{"formula": "orthorhombic Fe3OF5", "sg": "Cmmm, no. 65", "xc": "r2SCAN+U", "Curie Weiss temperature [K]": -504}
{"formula": "triclinic BiCoF6", "sg": "P-1, no. 2", "xc": "r2SCAN+U", "Curie Weiss temperature [K]": -45}